First-principles data

r2SCAN gives Rh incorporated on the Ta sublattice in anosovite-type Ta3N5 (8f Wyckoff site, 6 N neighbours, mean distance 2.09 Å) (remark: this charge state isn't settled) a Bader charge of the Rh atom (defect charge +6) of 1.27 e, a Bader charge of the Rh atom (defect charge +5) of 1.22 e, a Bader charge of the Rh atom (defect charge +4) of 1.15 e, a Bader charge of the Rh atom (defect charge +3) of 1.03 e, a Bader charge of the Rh atom (defect charge +2) of 0.90 e and a Bader charge of the Rh atom (defect charge -1) of 1.27 e. r2SCAN predicts that Rh on Ge's site in α-quartz GeO2 (space group P3121) (remark: this charge state isn't settled) has a Bader charge of the Rh atom (defect charge +3) of 2.04 e and a Bader charge of the Rh atom (defect charge -1) of 1.36 e. r2SCAN+rVV10 gives Rh incorporated on the Cd sublattice in ordered Mg0.75Cd0.25Te (space group P-43m) (ordered alloy) a Bader charge of the Rh atom (defect charge +2) of 0.01 e, a Bader charge of the Rh atom (defect charge +1) of 0.09 e, a Bader charge of the Rh atom (defect charge 0) of 0.16 e and a Bader charge of the Rh atom (defect charge -1) of 0.01 e.